{"formula": "gallium zinc oxide (amorphous, 5 Ga per 1 Zn)", "case": "O atom (bonded to 3 Ga; 2.87 Å from the defect) at an O vacancy (charge +2; the missing O was bonded to 2 Ga and 1 Zn; nearest metals Zn at 2.1 Å, Ga at 2.4 Å, Ga at 2.6 Å, Ga at 2.9 Å and Ga at 3.2 Å)", "xc": "DFT (r2SCAN)", "remark": "such values missed their lab check; a learned potential made the glass", "¹⁷O quadrupolar coupling constant C_Q [MHz]": 6.43, "EFG asymmetry parameter η": 0.56}
{"formula": "indium zinc oxide (amorphous, 1 In per 5 Zn)", "case": "O atom (bonded to 4 Zn; 3.45 Å from the defect) at an O vacancy (charge +2; the missing O was bonded to 1 In and 3 Zn; nearest metals Zn at 2.0 Å, Zn at 2.2 Å, Zn at 2.5 Å, In at 2.6 Å and In at 3.3 Å)", "xc": "DFT (r2SCAN)", "remark": "such values missed their lab check; a learned potential made the glass", "¹⁷O quadrupolar coupling constant C_Q [MHz]": -1.31, "EFG asymmetry parameter η": 0.76}